First-principles data

| formula | system | functional | remark | result |
|---|---|---|---|---|
| Cl atom transfer from adsorbed SiCl₂F₂ to the Si-terminated (112) surface of tetragonal WSi₂, leaving SiClF₂* | - | harmonic transition-state theory on RPBE//rev-vdW-DF2 | the saddle is mainly another motion than the bond's breaking | lg(k_rev/s⁻¹) at 300 °C, site-normalised, unit coverages -4.9; log10 of the reaction probability per gas-surface collision at 300 °C -11.7 |
| surface reaction SiI₄* → SiI₃* + I* on the Si-terminated IrSi(011) surface (axes b < a < c) | - | harmonic transition-state theory on r²SCAN+rVV10//rev-vdW-DF2 | the same calculation in rev-vdW-DF2 missed its lab check on barriers; it probably has a faster way to split; an earlier saddle may be higher; a reactant or product has no intact minimum | lg(k_rev/s⁻¹) at 300 °C, site-normalised, unit coverages -3.8 |
| the reaction SiH3* → SiH2* + H* on W(110) | - | harmonic transition-state theory on r²SCAN+rVV10//rev-vdW-DF2 | the same calculation in rev-vdW-DF2 missed its lab check on barriers | lg(k_rev/s⁻¹) at 300 °C, site-normalised, unit coverages 8.2 |
| surface step SiH₃OC(CH₃)(CHC(CH₃)(O))* → SiH₂OC(CH₃)(CHC(CH₃)(O))* + H* on the Ni/Si-terminated NiSi(111) surface | - | harmonic transition-state theory on optB88-vdW//rev-vdW-DF2 | the same calculation in rev-vdW-DF2 missed its lab check on barriers; the barrier may be too low, as DFT didn't follow the whole path | lg(k_rev/s⁻¹) at 300 °C, site-normalised, unit coverages 2.8; log10 of the reaction probability per gas-surface collision at 300 °C 0.0 |
| I atom transfer from adsorbed MoOI₄ to the Si-terminated (112) surface of tetragonal MoSi₂, leaving MoOI₃* | - | harmonic transition-state theory on rev-vdW-DF2 | this method missed its lab check on barriers | lg(k_rev/s⁻¹) at 300 °C, site-normalised, unit coverages -0.5; log10 of the reaction probability per gas-surface collision at 300 °C 0.0 |
| the reaction Ta(CH3)3Cl2* → Ta(CH3)3Cl* + Cl* on Al-terminated Al3Ta(110) | - | harmonic transition-state theory on rev-vdW-DF2 | this method missed its lab check on barriers | lg(k_rev/s⁻¹) at 300 °C, site-normalised, unit coverages -3.5; log10 of the reaction probability per gas-surface collision at 300 °C -2.4 |
| reaction Ni(Me-amd)2* → Ni(Me-amd)* + Me-amd* on Al/Ni-terminated NiAl(110) precovered with 4.9 CN per nm² | 1.64 nm² cell, Me-amd: N,N'-dimethylacetamidinate | harmonic transition-state theory on rev-vdW-DF2 | this method missed its lab check on clean surfaces' barriers; the saddle has no imaginary mode on a rigid slab; the barrier may be too low, as DFT didn't follow the whole path; may be too fast, as any rise to the separated fragments isn't counted | lg(k_rev/s⁻¹) at 300 °C, site-normalised, unit coverages -2.3 |
| reaction Ir(EtCp)(cod)* → Ir(cod)* + (EtCp)* on Ir(111) | cod: 1,5-cyclooctadiene | harmonic transition-state theory on RPBE//rev-vdW-DF2 | the saddle is mainly another motion than the bond's breaking | lg(k_rev/s⁻¹) at 300 °C, site-normalised, unit coverages -12.9; log10 of the reaction probability per gas-surface collision at 300 °C -18.6 |